orthorhombic InTiSc [Cmcm] by r²SCAN with spin–orbit coupling -> mL(Ti) with the spin axis along [1 0.08 0] -0.024 Bohr magnetons, mL(Ti) with spins along the c direction -0.021 Bohr magnetons
CaAuGa2Al [Imm2], 197Au Mössbauer spectrum by r2SCAN -> quadrupole splitting ΔEQ of Au -1.95 mm/s, Vzz(Au) -18.4 ×10²¹ V/m², EFG asymmetry parameter η at the Au site 0.03
orthorhombic IrTaB3 [Cmcm] by r2SCAN -> Ir NQCC (absolute value) 210 MHz, highest pure quadrupole resonance frequency of iridium 114 MHz
monoclinic Zn2IrTi [P21/m] by r2SCAN -> Vzz(Ir) -10.0 ×10²¹ V/m², EFG asymmetry parameter η at the Ir site 0.24
cubic BaF2 [Fm-3m], interstitial Ba, in the growth that favours it most by r²SCAN with HSE06 band edges (remark: further charges may be stable) -> defect formation energy at mid-gap -2.43 eV
AuSc6O12 [R-3] by r2SCAN -> Vzz(Au) 5.66 ×10²¹ V/m², EFG asymmetry parameter η at the Au site 0.00, Au NQCC (absolute value) 74.8 MHz, highest pure quadrupole resonance frequency of gold 37.4 MHz
orthorhombic SrSi6N8 [Imm2] by r2SCAN (remark: signs depend on the cell's orientation) -> electronic contribution to the electro-optic coefficient r13 -0.13 pm/V
cubic Nb3Sb2Te5 [I-43m] by r2SCAN -> polaronic hole mass 1.7 m_0
orthorhombic MnPd2Si [Cmcm] by r²SCAN with spin–orbit coupling -> mL(Mn) with spins along the c direction 0.009 Bohr magnetons, mL(Si) with spins along the c direction 0.000 Bohr magnetons, orbital moment of Pd for a-axis magnetisation 0.009 Bohr magnetons, orbital moment of Mn for a-axis magnetisation 0.014 Bohr magnetons, orbital moment of Si for a-axis magnetisation -0.002 Bohr magnetons
trigonal PaHgCsCl6 [P-31c] by r²SCAN+rVV10 -> Hg NQCC (absolute value) 23.5 MHz, highest pure quadrupole resonance frequency of mercury 11.8 MHz
tetragonal Pt6ThCe [P4/mmm] by r2SCAN -> mean Bader charge on cerium atoms 1.64 e, mean Bader charge on thorium atoms 1.98 e, mean Bader charge on platinum atoms -0.60 e
Ca2Co [I4/mmm] by r2SCAN (remark: With all its spins parallel, the crystal lies 106 meV per spin above this order in r2SCAN, which is far more than in the model. So its spins don't follow the model, and none of these values can be relied on) -> paramagnetic Curie temperature θp 165 K, maximum magnon velocity 100 km s⁻¹
triclinic Ag2CaF6 [P-1] by HSE06 -> computed band gap 2.85 eV
Cr2AlC [R-3m] by r²SCAN with spin–orbit coupling -> mL(Cr) with spins along the c direction -0.008 Bohr magnetons, orbital moment of Cr for a-axis magnetisation -0.006 Bohr magnetons
tetragonal Pd7V [I4/mmm] by r²SCAN with spin–orbit coupling -> magnetocrystalline anisotropy K 0.14 MJ/m³, magnetic anisotropy ΔE 0.11 meV per magnetic atom
double perovskite WMgBa2O6, cobalt dopant on a magnesium site, in the growth that favours it most by r²SCAN with HSE06 band edges (remark: further charges may be stable) -> formation energy in the 0 charge state with the Fermi level at the valence band maximum 0.01 eV
monoclinic NbLi3O4 [P2/c], niobium antisite on the lithium site, site 2e at 0 0.09 0.25 by r²SCAN with HSE06 band edges (remark: further charges may be stable) -> (0/-) acceptor level above the valence band 4.47 eV, (0/-) acceptor level below the conduction band 1.01 eV, (-/2-) double acceptor level above the valence band 5.00 eV, (-/2-) double acceptor level below the conduction band 0.48 eV
orthorhombic In4PtEu [Cmcm] by r2SCAN -> Vzz(Pt) 5.72 ×10²¹ V/m², EFG asymmetry parameter η at the Pt site 0.11
antiperovskite Cu3PdN, hole carriers by HSE06 with spin–orbit coupling -> S at carrier concentration 1e+18 cm⁻³ and T = 300 K 32 μV/K, S at carrier concentration 1e+19 cm⁻³ and T = 300 K 37 μV/K, S at carrier concentration 1e+20 cm⁻³ and T = 300 K 56 μV/K, S at carrier concentration 1e+21 cm⁻³ and T = 300 K 17 μV/K
monoclinic TiPbO3 [C2/c], niobium dopant on a titanium site, site 4e at 0 0.7 0.25 by r²SCAN with HSE06 band edges -> (+/0) donor level above the valence band 3.28 eV, (+/0) donor level below the conduction band 0.57 eV
MgHgS2 [Pna21] by r2SCAN -> Vzz(Hg) 1.03 ×10²¹ V/m², EFG asymmetry parameter η at the Hg site 0.93
CoRhSi [P4/nmm] by r²SCAN with spin–orbit coupling -> mL(Co) with the spin axis along [0 1 −0.59] 0.064 Bohr magnetons, mL(Rh) with the spin axis along [0 1 −0.59] 0.009 Bohr magnetons, orbital moment of Rh for a-axis magnetisation 0.009 Bohr magnetons
rhombohedral RbTeF6 [R-3m] by HSE06 -> computed band gap 1.58 eV
monoclinic MgCu2SiSeS3 [Cm], hole carriers by HSE06 with spin–orbit coupling -> S at carrier concentration 1e+18 cm⁻³ and T = 600 K 718 μV/K, S at carrier concentration 1e+19 cm⁻³ and T = 600 K 520 μV/K, S at carrier concentration 1e+20 cm⁻³ and T = 600 K 330 μV/K, S at carrier concentration 1e+21 cm⁻³ and T = 600 K 167 μV/K
tetragonal Rh8Fe [I4/mmm] by r²SCAN with spin–orbit coupling -> mL(Fe) with spins along the c direction 0.062 Bohr magnetons, orbital moment of Fe for a-axis magnetisation 0.061 Bohr magnetons
LaPt2B2C [I4/mmm] by r2SCAN -> Vzz(B) -1.61 ×10²¹ V/m², B NQCC (absolute value) 1.58 MHz, highest pure quadrupole resonance frequency of boron 0.792 MHz, Vzz(C) -2.32 ×10²¹ V/m²
PtTeS/Bi2Te2Se bilayer by HSE06 with a spin-orbit shift -> computed energy gap of Bi2Te2Se 0.506 eV, computed energy gap of PtTeS 1.230 eV
monoclinic Nb3CuO8 [P21/c], fluorine dopant on an oxygen site, site 4e at 0.15 0.07 0.45, in the growth that favours it most by r²SCAN with HSE06 band edges (remark: further charges may be stable) -> defect formation energy at mid-gap 1.09 eV
tetragonal AlAu2CaSi [I-4m2], 197Au Mössbauer spectrum by r2SCAN -> quadrupole splitting ΔEQ of Au 1.14 mm/s, Vzz(Au) 10.7 ×10²¹ V/m², EFG asymmetry parameter η at the Au site 0.18
trigonal CoCdTeO6 [P-31c] by r²SCAN+U shifted to the HSE06 gap -> photon energy hν at the 1 per micron onset of direct absorption 2.80 eV, computed blueshift of the absorption onset from the bandgap 0.08 eV, photon energy hν at the 10 per micron onset of direct absorption 3.11 eV, optical absorption coefficient for vertical transitions at a wavelength of 589 nm 0.00 per μm, ideal solar cell efficiency for a 0.5 μm thick absorber with direct absorption only 7.1 %
ZnSnAs2(101) [I-42d]/AgInSe2(101) [I-42d] heterostructure, lattice match 2 by HSE06 (remark: this method missed its lab check) -> hole barrier from ZnSnAs2 into AgInSe2 0.37 eV, electron barrier from AgInSe2 into ZnSnAs2 0.14 eV
monoclinic In2HgSe3 [C2/m] by r²SCAN+rVV10 -> Vzz(Hg) -39.5 ×10²¹ V/m², EFG asymmetry parameter η at the Hg site 0.45, Hg NQCC (absolute value) 370 MHz, highest pure quadrupole resonance frequency of mercury 191 MHz